Simulation summary

Crystal; Theory; Remark; Result
adsorbed CNH on Ru(101̄1); r2SCAN+rVV10//rev-vdW-DF2; the same calculation in rev-vdW-DF2 missed its lab check; formation energy (against CH4(g), NH3(g) and H2(g)) 0.81 eV
CH3C(CH)O adsorbed on Mo(321); RPBE//rev-vdW-DF2; the same calculation in rev-vdW-DF2 missed its lab check; formation energy (against CH4(g), H2O(g) and H2(g)) 2.38 eV